First-principles data

DFT-HSE06 predicts that In₈P₃As₅ (Pm, #6) (Pm order with 46% unlike pairs) has a calculated smallest direct gap of 0.718 eV.
DFT-HSE06 predicts that ZrI₄ (P2/c, #13) has a calculated smallest direct gap of 2.604 eV.
DFT-r2SCAN gives diamond cubic Si a calculated smallest direct gap of 2.757 eV. When it is measured, the smallest direct gap is 3.4 eV (300 K).
rSCAN predicts that 1T-HfS₂ (P3̄m1, #164) (+2.4% biaxial strain in the (0001) plane) has a calculated smallest direct gap of 1.684 eV.
vdW-DF-cx gives a sheet of Bi₂Ga₂As₃Br₃ a calculated smallest direct gap of 0.802 eV.
HSEsol predicts that BaMgTi₂O₆ (Pmm2, #25) has a calculated smallest direct gap of 4.676 eV.
GW (G₀W₀@PBE) gives Li2As3 (C2/m) a calculated smallest direct gap of 1.041 eV.
DFT (LDA) predicts that A-type Y₂O₃ has a calculated smallest direct gap of 4.661 eV. Measurements on Y2O3 (cubic, Ia-3) find a band gap of 5.6 eV.
DFT-PBE gives Hf₂TiGeO₈ (P2, #3) a calculated smallest direct gap of 2.987 eV.
DFT-HSE06 predicts that CuCd₂GaS₄ (I4̄2m, #121) (-1.2% biaxial strain in the (100) plane) has a calculated smallest direct gap of 1.790 eV.
DFT-HSE06 gives a sheet of Sc₃SbTe₆ a calculated smallest direct gap of 1.502 eV.
DFT-HSE06 gives Mg₅Se₄Te (Imm2, #44) a calculated smallest direct gap of 2.858 eV.
HSE06@PBE predicts that LaBiAl₂O₆ (I4̄2m, #121) (-1.5% uniaxial strain along [001]) has a calculated smallest direct gap of 4.133 eV.
HSE06@PBE gives a sheet of Sb₂SeTe₂ (+2% uniaxial strain along a shortest lattice vector) a calculated smallest direct gap of 1.194 eV.
DFT-PBE predicts that AsGa₃N₄ (P3m1, #156) (on the lattice of InGa3N4) has a calculated smallest direct gap of 1.027 eV.
DFT-r2SCAN gives a sheet of GeTe a calculated smallest direct gap of 0.824 eV.